DFT results

optB88-vdW run on monoclinic W3Mo2S7Se3 (space group Cm, No. 8) finished: volume = 19 Å³/atom
DFT-HSE06 run on tetragonal PbCaTe2 (space group P4/mmm, No. 123) finished: volume = 34 Å³/atom
DFT-HSE06 run on rhombohedral Zn2SnGeO6 (space group R3, No. 146) finished: volume = 10 Å³/atom
DFT-PBEsol run on PtZnIn (space group F-43m) finished: volume = 19 Å³/atom
DFT-HSE06 run on MgAlSbTe (space group Cm) finished: volume = 31 Å³/atom
PET-OMat-S (machine-learned potential) run on hexagonal TaAg2 (space group P6/mmm, No. 191) finished: volume = 17 Å³/atom
DFT-r2SCAN run on monoclinic CeSnBi2 (space group C2/m, No. 12) finished: volume = 29 Å³/atom
MACE-MPA-0 (machine-learned potential) run on orthorhombic InGaSbBi (space group I2_12_12_1, No. 24) finished: volume = 34 Å³/atom
DFT-r2SCAN run on monoclinic K4NiPdTe4 (space group C2/m, No. 12) finished: volume = 32 Å³/atom
PET-OMAD-S (machine-learned potential) run on monoclinic MgCd3S3Se (space group Cm, No. 8) finished: volume = 25 Å³/atom
DFT-r2SCAN run on monoclinic Ti6Si2CN2 (space group C2, No. 5) finished: volume = 13 Å³/atom
r²SCAN+rVV10 run on orthorhombic Rb3NbSe2Te2 (space group Fmm2, No. 42) finished: volume = 39 Å³/atom